First-principles data

At the RPBE with the computational hydrogen electrode level, a monolayer Pt skin over 1 ML of Ir on Pt(111) shows an overpotential for the oxygen reduction reaction of 0.630 V and a HER overpotential η_HER of 0.11 V.

According to RPBE with the computational hydrogen electrode, the (111) surface of platinum has an overpotential for the oxygen reduction reaction of 0.524 V and a HER overpotential η_HER of 0.17 V.

At the RPBE with the computational hydrogen electrode level, Cu₃Ag/Rh(111) under −1% strain shows an overpotential for the oxygen reduction reaction of 1.31 V and a HER overpotential η_HER of 0.02 V.

At the RPBE with the computational hydrogen electrode level, Pt₃Rh/Pd(111) under −1% strain shows an overpotential for the oxygen reduction reaction of 0.879 V and a HER overpotential η_HER of 0.29 V.